Simulation summary

Sc3HfIn4 (#51) / r²SCAN / 5p-projected electron count per In site in the occupied bands: 2.4 / mean energy of the filled indium 5p states measured from the Fermi level: -2.78 eV
Ba3Nb16O23 (#65) / r²SCAN / 11 component of the elastic stiffness tensor in Voigt notation: 329 GPa / 12 component of the elastic stiffness tensor in Voigt notation: 123 GPa / 13 component of the elastic stiffness tensor in Voigt notation: 93.5 GPa / 22 component of the elastic stiffness tensor in Voigt notation: 336 GPa / 23 component of the elastic stiffness tensor in Voigt notation: 90.2 GPa / 33 component of the elastic stiffness tensor in Voigt notation: 490 GPa